{"compound": "amorphous Si2N2O slab with 1.7 NH2/nm², 3.4 OH/nm² and 3.4 NH/nm² on its surface", "system": "surface O atom (bonded to H and Si, and to Al of the adsorbate; donating an H bond to O; 1.3 Å below the adsorbate-free surface's top heavy atom) beside intact adsorbed AlMe2Cl, coverage = 0.85/nm2", "method": "r2SCAN on r2SCAN+rVV10 geometries", "remark": "one small patch, and a learned potential made the glass; the surface is metastable, as it has a lower form", "ground-state partial charge on O from Bader analysis [e]": -1.57, "Bader charge on O in the core-hole state, including the charge of the hole [e]": -0.93}
{"compound": "bixbyite In2O3", "space_group": "Ia-3", "system": "Sn on In's site next to Zn on In's site, charge 0, on the In site with 6 O at 2.13 to 2.23 Å and the In site with 6 O at 2.18 Å", "method": "r²SCAN", "O Bader charge (mean of 2 atoms, 1.4 Å from defect centre) [e]": -1.29, "net Bader charge of one oxygen atom located 2.6 Å from the centre of the defect [e]": -1.30, "net Bader charge of one oxygen atom located 2.7 Å from the centre of the defect [e]": -1.28, "O Bader charge (mean of 2 atoms, 2.8 Å from defect centre) [e]": -1.29, "In Bader charge (mean of 2 atoms, 2.9 Å from defect centre) [e]": 1.93, "net Bader charge of one oxygen atom located 3.1 Å from the centre of the defect [e]": -1.28}
{"compound": "bare Si0.5Ge0.5(100), with buckled dimers (p(2×2))", "system": "O atom (bonded to Mo) of intact adsorbed MoO2Cl2, coverage 0.82 per nm²", "method": "r2SCAN on r2SCAN+rVV10 geometries", "remark": "one random arrangement of the alloy; at best metastable, as a reacted form is lower", "ground-state partial charge on O from Bader analysis [e]": -0.73}
{"compound": "baddeleyite-type HfO2", "system": "Mg on the Hf site next to Nb on the Hf site, charge state -1", "method": "r²SCAN", "net Bader charge of one oxygen atom located 1.2 Å from the centre of the defect [e]": -1.25, "net Bader charge of one oxygen atom located 1.3 Å from the centre of the defect [e]": -1.20, "net Bader charge of one oxygen atom located 2.4 Å from the centre of the defect [e]": -1.23, "net Bader charge of one oxygen atom located 2.5 Å from the centre of the defect [e]": -1.32, "O Bader charge (mean of 2 atoms, 2.7 Å from defect centre) [e]": -1.35, "O Bader charge (mean of 2 atoms, 3.1 Å from defect centre) [e]": -1.35}
{"compound": "hydroxylated monoclinic ZrO2(-111), with 4.5 bridging OH per nm²", "system": "O atom (bonded to Mo; accepting an H bond from O) of intact adsorbed MoOCl4, coverage 0.75 per nm²", "method": "r2SCAN on r2SCAN+rVV10 geometries", "remark": "a bond of the surface opens", "ground-state partial charge on O from Bader analysis [e]": -0.76, "Bader charge on O in the core-hole state, including the charge of the hole [e]": -0.55, "change in adsorbate Bader electron population from the ground state to the core-hole state (overestimates electron transfer)": 0.34}
{"compound": "hafnon (HfSiO4)", "system": "O monovacancy next to H at an interstitial site, charge state +1", "method": "r²SCAN", "remark": "the H fills the vacancy", "O Bader charge (mean of 2 atoms, 2.8 Å from defect centre) [e]": -1.48, "O Bader charge (mean of 2 atoms, 3.1 Å from defect centre) [e]": -1.48, "net Bader charge of one silicon atom located 3.2 Å from the centre of the defect [e]": 3.19, "net Bader charge of one oxygen atom located 3.3 Å from the centre of the defect [e]": -1.48, "net Bader charge of one silicon atom located 4.0 Å from the centre of the defect [e]": 3.18, "net Bader charge of one oxygen atom located 4.2 Å from the centre of the defect [e]": -1.45}
{"compound": "amorphous SiO2 with 4.1 OH per nm²", "system": "surface O atom (bonded to Si, and to Sb of the adsorbate; 0.4 Å below the adsorbate-free surface's top heavy atom; one of 2 alike) beside the adsorbed product of the step O-H* + O-SbCl2* → (O)2SbCl* + HCl (earlier: SbCl3 binds at O-H and loses Cl as HCl), coverage 0.69 per nm²", "method": "r2SCAN on r2SCAN+rVV10 geometries", "remark": "one small patch, and a learned potential made the glass; the surface is metastable, as it has a lower form; the product may have lower forms; less sure, as electrons probably drifted into a level that the hole pulls down", "Bader charge on O in the core-hole state, including the charge of the hole [e]": -0.84}
{"compound": "β-Ga2O3", "system": "Be on the Ga site next to Ca on the Ga site, charge state 0, at two Ga sites coordinated by 4 O at 1.84–1.87 Å and 6 O at 1.94–2.08 Å, respectively", "method": "r²SCAN", "net Bader charge of one oxygen atom located 1.3 Å from the centre of the defect [e]": -0.78, "net Bader charge of one oxygen atom located 1.8 Å from the centre of the defect [e]": -1.44, "net Bader charge of one oxygen atom located 2.4 Å from the centre of the defect [e]": -0.79, "net Bader charge of one gallium atom located 2.6 Å from the centre of the defect [e]": 1.89, "O Bader charge (mean of 2 atoms, 2.6 Å from defect centre) [e]": -1.33, "net Bader charge of one oxygen atom located 2.8 Å from the centre of the defect [e]": -1.45}
{"compound": "ZrSiO4", "space_group": "I4_1/amd, No. 141", "system": "Al on the Si site next to P on the Si site, charge state 0", "method": "r²SCAN", "net Bader charge of one oxygen atom located 3.5 Å from the centre of the defect [e]": -1.42, "Zr Bader charge (mean of 2 atoms, 4.1 Å from defect centre) [e]": 2.75, "net Bader charge of one oxygen atom located 4.1 Å from the centre of the defect [e]": -1.49, "net Bader charge of one oxygen atom located 4.2 Å from the centre of the defect [e]": -1.49}
{"compound": "HfZrO4", "space_group": "Pc", "system": "N on O's site next to W on Hf's site, polar orthorhombic phase, Hf and Zr in alternate (001) planes, charge +3, on the O site with 2 Hf at 2.04 to 2.13 Å and 1 Zr at 2.17 Å", "method": "r²SCAN", "net Bader charge of one oxygen atom located 1.6 Å from the centre of the defect [e]": -0.88, "O Bader charge (mean of 3 atoms, 2.2 Å from defect centre) [e]": -1.26, "net Bader charge of one oxygen atom located 2.6 Å from the centre of the defect [e]": -1.23, "net Bader charge of one oxygen atom located 2.8 Å from the centre of the defect [e]": -1.26, "O Bader charge (mean of 2 atoms, 3.1 Å from defect centre) [e]": -1.31, "net Bader charge of one zirconium atom located 3.2 Å from the centre of the defect [e]": 2.66}
{"compound": "wurtzite BeO", "space_group": "P63mc", "system": "Li on Be's site next to interstitial H, charge 0", "method": "r²SCAN", "net Bader charge of one oxygen atom located 1.7 Å from the centre of the defect [e]": -1.68, "net Bader charge of one oxygen atom located 1.8 Å from the centre of the defect [e]": -1.54, "O Bader charge (mean of 2 atoms, 1.9 Å from defect centre) [e]": -1.68, "net Bader charge of one beryllium atom located 2.6 Å from the centre of the defect [e]": 1.72, "net Bader charge of one oxygen atom located 2.7 Å from the centre of the defect [e]": -1.72, "Be Bader charge (mean of 3 atoms, 2.7 Å from defect centre) [e]": 1.72}
{"compound": "cubic Y2O3", "system": "Hf on the Y site next to N on the O site, charge state 0, at the Y site coordinated by 6 O at 2.25–2.33 Å", "method": "r²SCAN", "net Bader charge of one oxygen atom located 3.1 Å from the centre of the defect [e]": -1.45, "net Bader charge of one oxygen atom located 3.4 Å from the centre of the defect [e]": -1.46, "net Bader charge of one yttrium atom located 3.6 Å from the centre of the defect [e]": 2.20, "net Bader charge of one oxygen atom located 3.6 Å from the centre of the defect [e]": -1.46, "net Bader charge of one oxygen atom located 3.7 Å from the centre of the defect [e]": -1.47, "net Bader charge of one yttrium atom located 3.8 Å from the centre of the defect [e]": 2.20}
{"compound": "Ge(100)-(2×1), with one OH and one H on each dimer, and every OH on the same side of the row", "system": "surface O atom (bonded to H, and to C of the adsorbate; donating an H bond to O; 0.7 Å above the adsorbate-free surface's top heavy atom) beside reacted hexafluoroacetylacetone (enol) (turned into C5H3F6O3 (with OH from the slab, on Ge)), coverage 0.78 per nm²", "method": "r2SCAN on r2SCAN+rVV10 geometries", "remark": "other products may be lower", "ground-state partial charge on O from Bader analysis [e]": -1.26, "Bader charge on O in the core-hole state, including the charge of the hole [e]": -0.76}
{"compound": "α-Al2O3", "space_group": "R-3c, No. 167", "system": "C on the O site next to Zr on the Al site, charge state -1", "method": "r²SCAN", "q_Bader(O) for one atom 3.1 Å from the defect center (higher of 2 distinct values at this distance) [e]": -1.62, "net Bader charge of one oxygen atom located 3.2 Å from the centre of the defect [e]": -1.68, "net Bader charge of one oxygen atom located 3.3 Å from the centre of the defect [e]": -1.68, "net Bader charge of one oxygen atom located 3.6 Å from the centre of the defect [e]": -1.68, "net Bader charge of one oxygen atom located 3.8 Å from the centre of the defect [e]": -1.68}
{"compound": "hydroxylated wz-ZnO(0001) (5.6 μ-OH nm⁻²)", "system": "surface O atom (bonded to 2 Zn, and to Ga of the adsorbate; 0.2 Å above the adsorbate-free surface's top heavy atom) beside the adsorbed product of the step O-GaMe2* + H2O → O-GaMe(OH)* + CH4 (earlier: GaMe3 binds at O-H and loses Me as CH4), coverage = 0.92/nm2", "method": "r2SCAN on r2SCAN+rVV10 geometries", "remark": "the slab has an unscreened polarization field; the product may have lower forms", "ground-state partial charge on O from Bader analysis [e]": -1.28, "Bader charge on O in the core-hole state, including the charge of the hole [e]": -0.79}
{"compound": "amorphous Ta2O5 with 4.7 OH per nm²", "system": "surface O atom (bonded to Ta, and to Ta of the adsorbate; 0.4 Å below the adsorbate-free surface's top heavy atom) beside the adsorbed product of the step O-Ta(NtBu)(NEt2)2* + H2O → O-Ta(NtBu)(NEt2)(OH)* + HNEt2 (earlier: Ta(NtBu)(NEt2)3 binds at O-H and loses NEt2 as HNEt2), coverage 0.79 per nm²", "method": "r2SCAN on r2SCAN+rVV10 geometries", "remark": "one small patch, and a learned potential made the glass; the surface is metastable, as it has a lower form; the product may have lower forms", "ground-state partial charge on O from Bader analysis [e]": -1.18, "Bader charge on O in the core-hole state, including the charge of the hole [e]": -0.71}
{"compound": "Mo(110)–monoclinic HfO2(010)–Mo(110) junction with O added at an areal density of 5.6 nm⁻²", "system": "O atom (bonded to 2 Hf at 2.02 to 2.06 Å and 1 Mg at 2.06 Å; bonded to the added Mg; 4.5 Å into the monoclinic HfO2(010) from the electrode's outer plane) at Mg on Hf's site (3.2 Å into the monoclinic HfO2(010) from the electrode's outer plane) in a stack", "method": "r²SCAN", "remark": "one small model of the interface", "Bader partial charge q of oxygen (ground state) [e]": -1.39, "electron gain Δn at the core-hole site (bands within ~1 eV of E_F)": 0.00}
{"compound": "bare hexagonal La2O3(0001)", "system": "surface O atom (bonded to O and 4 La; 2.2 Å below the adsorbate-free surface's top heavy atom) beside reacted ClF3 (split into ClF (on La) and 2 × F (on La)), coverage 0.83 per nm²", "method": "r2SCAN on r2SCAN+rVV10 geometries", "remark": "other products may be lower; a little less sure, as it converged slowly", "Bader charge on O in the core-hole state, including the charge of the hole [e]": -0.44}
{"compound": "clean Mo(110)", "system": "O atom (bonded to C and Hf, and to Mo of the surface; one of 3 alike) of intact adsorbed Hf(OEt)4, coverage = 0.65/nm2", "method": "r2SCAN on r2SCAN+rVV10 geometries", "ground-state partial charge on O from Bader analysis [e]": -1.22, "Bader charge on O in the core-hole state, including the charge of the hole [e]": -0.76, "change in adsorbate Bader electron population from the ground state to the core-hole state (overestimates electron transfer)": 0.55, "spread of initial-state O 1s binding-energy shifts over like sites (maximum minus minimum) [eV]": 0.18}
{"compound": "silicon (100) surface (2×1) whose dimers each carry one hydrogen atom and one OH group, with all the groups on the same side of the row", "system": "surface O atom (bonded to H and Si, and to Si of the adsorbate; donating an H bond to O; level with the adsorbate-free surface's top heavy atom) beside intact adsorbed SiCl2, coverage = 0.85/nm2", "method": "r2SCAN on r2SCAN+rVV10 geometries", "remark": "the surface is metastable, as it has a lower form; at best metastable, as a reacted form is lower", "ground-state partial charge on O from Bader analysis [e]": -1.58, "Bader charge on O in the core-hole state, including the charge of the hole [e]": -0.99}
{"compound": "amorphous Al2O3 film with W(110) top and bottom electrodes and 6.2 × 10¹⁴ cm⁻² of extra oxygen", "system": "O atom (bonded to 3 Al at 1.77 to 1.94 Å; 1.5 Å from the defect's centre; 5.0 Å into the amorphous Al2O3 from the electrode's outer plane) at an O vacancy (3.8 Å into the amorphous Al2O3 from the electrode's outer plane) in a stack", "method": "r²SCAN", "remark": "one small model of the interface; the stack has a lower, rebuilt form; includes a wider rearrangement of the stack; a lower structure may be missing", "Bader partial charge q of oxygen (ground state) [e]": -1.73}
{"compound": "Ta2C", "space_group": "P-3m1, No. 164", "system": "V_C–O complex, O at a site neighboring 6 Ta", "method": "r²SCAN", "Bader charge on O [e]": -1.41, "oxygen atomic volume V from Bader partitioning [Å³]": 9.4}
{"compound": "CeO2", "space_group": "Fm-3m", "system": "fluorite-type structure", "method": "r²SCAN", "Bader charge of O on the site beside 4 Ce and 6 O [e]": -1.19}
{"compound": "rutile GeO2", "system": "As on the Ge site next to an O monovacancy, charge state -1", "method": "r²SCAN", "remark": "the vacancy's electrons may be shared out unevenly", "O Bader charge (mean of 4 atoms, 2.3 Å from defect centre) [e]": -1.27, "Ge Bader charge (mean of 2 atoms, 2.5 Å from defect centre) [e]": 1.98, "net Bader charge of one oxygen atom located 2.9 Å from the centre of the defect [e]": -1.24, "O Bader charge (mean of 2 atoms, 3.0 Å from defect centre) [e]": -1.28, "Ge Bader charge (mean of 2 atoms, 3.1 Å from defect centre) [e]": 2.59, "O Bader charge (mean of 4 atoms, 3.2 Å from defect centre) [e]": -1.29}